Calculated properties

PET-MAD-S 1.6 (machine-learned potential) predicts that TiPtAuAg [I-4m2] has a C44 of 82.40 GPa, a Poisson's ratio from the Hill-averaged bulk and shear moduli of 0.355, a polycrystalline longitudinal sound velocity of 3.999 km s⁻¹, a transverse acoustic velocity v_T in polycrystalline form of 1.894 km s⁻¹ and a Debye temperature from elastic constants of 251.1 K. PBEsol predicts that K3AuS2 [R-3c] has a C44 of 9.77 GPa, a maximum phonon frequency at Γ (simulation cell) of 348.0 cm⁻¹, a Poisson's ratio from the Hill-averaged bulk and shear moduli of 0.306, a polycrystalline longitudinal sound velocity of 3.191 km s⁻¹, a transverse acoustic velocity v_T in polycrystalline form of 1.687 km s⁻¹ and a Debye temperature from elastic constants of 179.0 K. PET-MAD-S 1.6 (machine-learned potential) predicts that In4PBiSb2 [R3m] has a C44 of 19.03 GPa, a Poisson's ratio from the Hill-averaged bulk and shear moduli of 0.296, a polycrystalline longitudinal sound velocity of 3.511 km s⁻¹, a transverse acoustic velocity v_T in polycrystalline form of 1.889 km s⁻¹ and a Debye temperature from elastic constants of 195.2 K. SevenNet-l3i5 (machine-learned potential) predicts that Li2MgTiSe4 [I-4] has a C44 of 13.60 GPa, a Poisson's ratio from the Hill-averaged bulk and shear moduli of 0.339, a polycrystalline longitudinal sound velocity of 3.603 km s⁻¹, a transverse acoustic velocity v_T in polycrystalline form of 1.779 km s⁻¹ and a Debye temperature from elastic constants of 201.8 K. PET-OMAD-S (machine-learned potential) gives Ga6P3AsSb2 [P3m1] a C44 of 31.54 GPa, a Poisson's ratio from the Hill-averaged bulk and shear moduli of 0.270, an empirical-model Hv of 5.245 GPa, a polycrystalline longitudinal sound velocity of 4.711 km s⁻¹, a transverse acoustic velocity v_T in polycrystalline form of 2.646 km s⁻¹ and a Debye temperature from elastic constants of 307.6 K. PET-OMAD-S (machine-learned potential) gives Pb6CdTe7 [I4/mmm] a C44 of 9.07 GPa, a Poisson's ratio from the Hill-averaged bulk and shear moduli of 0.292, a polycrystalline longitudinal sound velocity of 2.898 km s⁻¹, a transverse acoustic velocity v_T in polycrystalline form of 1.571 km s⁻¹ and a Debye temperature from elastic constants of 163.5 K. PET-OMAD-S (machine-learned potential) gives WPt2Al [P4/mmm] a C44 of 110.3 GPa, a Poisson's ratio from the Hill-averaged bulk and shear moduli of 0.314, a polycrystalline longitudinal sound velocity of 4.738 km s⁻¹, a transverse acoustic velocity v_T in polycrystalline form of 2.469 km s⁻¹ and a Debye temperature from elastic constants of 336.4 K. LDA gives RhIrAl2 [Fm-3m] a C44 of 131.4 GPa, a Poisson's ratio from the Hill-averaged bulk and shear moduli of 0.315, a polycrystalline longitudinal sound velocity of 5.833 km s⁻¹, a transverse acoustic velocity v_T in polycrystalline form of 3.030 km s⁻¹ and a Debye temperature from elastic constants of 428.7 K. r2SCAN gives ordered LaP0.5As0.5 [R-3m] a C44 of 56.76 GPa, a Poisson's ratio from the Hill-averaged bulk and shear moduli of 0.240, a polycrystalline longitudinal sound velocity of 4.916 km s⁻¹, a transverse acoustic velocity v_T in polycrystalline form of 2.876 km s⁻¹ and a Debye temperature from elastic constants of 309.7 K. EAM (force field) predicts that TiMoCu [P4/nmm] has a C44 of 82.55 GPa, a Poisson's ratio from the Hill-averaged bulk and shear moduli of 0.294, a polycrystalline longitudinal sound velocity of 5.513 km s⁻¹, a transverse acoustic velocity v_T in polycrystalline form of 2.976 km s⁻¹ and a Debye temperature from elastic constants of 399.5 K. MACE-MPA-0 (machine-learned potential) gives TbMn2B2 [I4/mmm] (remark: not the ground state) a C44 of 93.68 GPa and a Poisson's ratio from the Hill-averaged bulk and shear moduli of 0.227. PET-MAD-S 1.6+D3(BJ) (machine-learned potential) gives Zn4SeSPo2 [I-4] a C44 of 32.43 GPa, a Poisson's ratio from the Hill-averaged bulk and shear moduli of 0.315, a polycrystalline longitudinal sound velocity of 3.660 km s⁻¹, a transverse acoustic velocity v_T in polycrystalline form of 1.903 km s⁻¹ and a Debye temperature from elastic constants of 215.8 K.